{"compound": "hydroxylated (-111) face of monoclinic-phase ZrO2 bearing 4.5 bridging OH groups per square nanometer", "system": "surface O atom (bonded to H and Zr; accepting an H bond from N; 0.4 Å above the adsorbate-free surface's top heavy atom) beside intact adsorbed benzotriazole, coverage 0.75 per nm²", "method": "r2SCAN on r2SCAN+rVV10 geometries", "remark": "at best metastable, as a reacted form is lower; a bond of the surface opens", "ground-state q_Bader(O) [e]": -1.29, "QTAIM charge of O in the presence of the core hole, including the hole's charge [e]": -0.80}